1. Au2 In1 Sn1, (11-20) thin film, about 8 Å thick (on the ordered crystal's own axes), with Bi for the outermost In: PBEsol mean nearest-neighbour distance 2.757 angstrom, height difference Δz between the highest and lowest atoms 5.713 angstrom, nearest-neighbor distance between a substituted site and the rest of the film 2.831 angstrom
2. Rh2 Sr1 Zn1, (11-20) thin film, about 11 Å thick (on the ordered crystal's own axes), with Ir for the outermost Rh: PBEsol mean nearest-neighbour distance 2.577 angstrom, height difference Δz between the highest and lowest atoms 9.049 angstrom, nearest-neighbor distance between a substituted site and the rest of the film 2.468 angstrom